## CrO₄W (No. 65)
r2SCAN+U results
root-mean-square displacement of Cr along one axis at 0 K: 0.035 Å
root-mean-square displacement of W along one axis at 0 K: 0.025 Å
root-mean-square displacement of O along one axis at 0 K: 0.051 Å

## BiI₃ (No. 162)
r2SCAN+rVV10 results
root-mean-square displacement of Bi along one axis at 0 K: 0.042 Å
root-mean-square displacement of I along one axis at 0 K: 0.050 Å

## L12 LaPd₃
r²SCAN results
root-mean-square displacement of La along one axis at 0 K: 0.035 Å
root-mean-square displacement of Pd along one axis at 0 K: 0.041 Å

## AlMoO₄ (No. 65)
r2SCAN+U results
root-mean-square displacement of Al along one axis at 0 K: 0.044 Å
root-mean-square displacement of Mo along one axis at 0 K: 0.031 Å
root-mean-square displacement of O along one axis at 0 K: 0.051 Å

## IrO₉P₃ (No. 2)
r²SCAN results
root-mean-square displacement of Ir along one axis at 0 K: 0.028 Å
root-mean-square displacement of P along one axis at 0 K: 0.040 Å
root-mean-square displacement of O along one axis at 0 K: 0.058 Å

## Ba₂O₁₀Ta₂Te (No. 61)
r²SCAN results
root-mean-square displacement of Ba along one axis at 0 K: 0.039 Å
root-mean-square displacement of Ta along one axis at 0 K: 0.028 Å
root-mean-square displacement of Te along one axis at 0 K: 0.029 Å
root-mean-square displacement of O along one axis at 0 K: 0.057 Å

## IrTaO4 (I41md)
r²SCAN results
root-mean-square displacement of Ir along one axis at 0 K: 0.024 Å
root-mean-square displacement of Ta along one axis at 0 K: 0.027 Å
root-mean-square displacement of O along one axis at 0 K: 0.052 Å

## Ba₃Cl₁₀Pb₂ (No. 166)
r2SCAN+rVV10 results
root-mean-square displacement of Ba along one axis at 0 K: 0.042 Å
root-mean-square displacement of Pb along one axis at 0 K: 0.046 Å
root-mean-square displacement of Cl along one axis at 0 K: 0.062 Å